| formula | space group | method | result |
|---|---|---|---|
| CaRuRhAs$_{2}$ | I$\bar{4}$m2, No. 119 | r2SCAN | elastic constant C$_{11}$ 199 GPa; elastic constant C$_{12}$ 91.4 GPa; elastic constant C$_{13}$ 55.6 GPa; elastic constant C$_{33}$ 61.5 GPa; elastic constant C$_{44}$ 14.3 GPa; elastic constant C$_{66}$ 94.9 GPa |
| LaFeAl$_{4}$ | P2$_{1}$/m, No. 11 | r2SCAN | maximum spin moment within an atomic sphere 2.06 μB |